ZrW4Mo5 (P4/mmm), (101) surface, 9.3 Å film by DFT-r2SCAN → surface energy per unit area 3.45 J m-2
Zn3S2Te (Imm2), neutral Te vacancy, 30-atom cell, from the pure elements by DFT-HSE06 (remark: doubtful: it includes the strain energy of another functional's geometry) → E_form 2.62 eV
Zn4SnPbGe2As8 (C2) by sX-LDA (remark: doubtful: it includes the strain energy of another functional's geometry) → E_mix (ref. Zn2SnGeAs4 and Zn2PbGeAs4, both I-4) 0.748 meV atom⁻¹
LaPtPdIn (R3m) by DFT-PBEsol → elastic constant C13 62.86 GPa, elastic constant C33 103.5 GPa, elastic constant C44 31.13 GPa, ν_VRH 0.333, longitudinal acoustic velocity (polycrystalline average) 3.580 km s⁻¹, transverse elastic wave velocity in the polycrystal 1.792 km s⁻¹
Ti3Al (P6_3/mmc), (10-10) facet, 4.9 Å thick film by PET-OMAD-S (machine-learned potential) → surface energy per unit area 2.10 J m-2
Nb4GaC2P (P-6m2), neutral Nb self-interstitial (Nb_i), 32 atoms per supercell, pure elements as reference by DFT-PBEsol → E_form 1.74 eV
CdHg2Zn2Se5 (Cm) by DFT (LDA) → calculated occupied-unoccupied gap 0.000 eV
LaY3Sn4 (Cm) by DFT-PBEsol → E_f -0.83 eV per atom
BaAu2SnS4 (I222), (010) facet, 3.8 Å thick film by MS0 (remark: doubtful: it includes the strain energy of another functional's geometry) → surface energy per unit area 0.15 J m-2
Cs2RbFeF6 (Fm-3m), (110) facet, 13.0 Å thick film by DFT-HSE06 → maximum site-projected spin moment 4.271 μ_B
NiCu (C2/m), (001) surface, 17.0 Å film by vdW-DF-cx → net magnetic moment μ 0.11 Bohr magnetons per atom
Ti3CrC4 (R-3m), neutral vacant C site (VC) (next to 3 Cr and 3 Ti), 32 atoms per supercell, pure elements as reference by DFT-r2SCAN → E_form 0.27 eV
NiPtBi2 (P-3m1), (10-10) facet, 11.1 Å thick film by r²SCAN+rVV10 → workfunction 4.25 eV
L10 CoPt (P4/mmm) by PBEsol+DMFT → largest screened d-shell local moment in the paramagnetic phase 1.406 μ_B, largest instantaneous d-shell magnetic moment 1.848 μ_B
FeSi2 (Cmce), Ti substituting for Fe (site 2 of 2), 1 in 8 by vdW-DF2 → energy of substitution 1.77 eV
YNiAl3 (Pnma), (001) surface, 10.6 Å film by DFT-HSE06 → workfunction 2.91 eV
Ti2CO, (110) film, approx. thickness 8 Å, Ni instead of the outermost Ti by HISS → calculated bandgap energy 0.00 eV
Rb2NiBi2 (Cmcm) by PET-OMat-S+D3(BJ) (machine-learned potential) → Debye temperature derived from elastic moduli 126.1 K
Nb2CP (P63/mmc) by DFT-r2SCAN → density of states within about 0.2 eV of the Fermi energy 0.322 states/eV per atom
RuAl12 (Im-3), (001) surface, 11.2 Å film by r²SCAN+rVV10 → density of states within about 0.2 eV of the Fermi energy 0.334 states/eV per atom
YAgSi (Pnma), (001) surface, 11.9 Å film by WC → workfunction 2.97 eV
Al4N3P (Cmc2_1), C incorporated on the N sublattice (CN) (site 1 of 2), 1 of 18 replaced by DFT-HSE06 → calculated largest spacing between adjacent energy levels near the Fermi level 1.328 eV, calculated occupied-unoccupied gap 1.025 eV, total spin magnetic moment of the cell 1 μ_B, maximum site-projected spin moment 0.374 μ_B
Cs2Rb2OAt2 (I4/mmm), (100) facet, 5.7 Å thick film by DFT-HSE06 → calculated bandgap energy 2.30 eV
TlCl3 (C2/m) by r²SCAN+D3(BJ) → modulus of rigidity (Hill average) 6.96 GPa, Young's modulus E in the Hill approximation 18.00 GPa, ν_VRH 0.293
VPd6CuAu (Cm) by DFT-HSE06 (remark: doubtful: it includes the strain energy of another functional's geometry) → E_mix (ref. VPd6Au2 and VPd6Cu2, both C2/m) -29.10 meV atom⁻¹
pyrite-type GeN2, Ta incorporated on the Ge sublattice (TaGe), 1 of 8 replaced by DFT-PBEsol → total spin magnetic moment of the cell 1 μ_B, maximum site-projected spin moment 0.426 μ_B
In3Ga2As4Sb (Cm), neutral F interstitial defect (F_i), 30 atoms per supercell, pure elements as reference by MS2 (remark: doubtful: it includes the strain energy of another functional's geometry) → E_form -1.47 eV
ScZrZn3, (010) film, film thickness ~13 Å, plane indexed on the ordered lattice by GAM → density of states within about 0.2 eV of the Fermi energy 0.920 states/eV per atom
B2 CoFe, Sb incorporated on the Fe sublattice (SbFe), 1 of 16 replaced by DFT-PBEsol → lattice parameter along the a axis 2.820 Å, ⟨dNN⟩ (dopant site, 8-fold coordination) 2.516 Å, relative variation of the volume per atom 2.014 %
Zr2RuGe2 (P4/mbm), (100) facet, 16.1 Å thick film by DFT-r2SCAN → mean nearest-neighbour (NN) spacing 2.612 Å, film thickness measured between the outermost atomic centers 15.38 Å, smallest interatomic separation 2.498 Å
Ti6CrGa5 (Immm), (001) facet, 6.0 Å thick film by PBEsol+DMFT → largest screened d-shell local moment in the paramagnetic phase 1.314 μ_B, largest instantaneous d-shell magnetic moment 2.428 μ_B, quasiparticle mass enhancement factor m*/mb 1.470
HfSb2 (I4/mcm), (101) facet, 11.3 Å thick film by DFT-HSE06 (remark: doubtful: it includes the strain energy of another functional's geometry) → surface energy per unit area 1.08 J m-2